Computed values

r2SCAN+rVV10 predicts that the (211) facet of BiIn8 (I4/mmm) has a work function of 4.07 eV.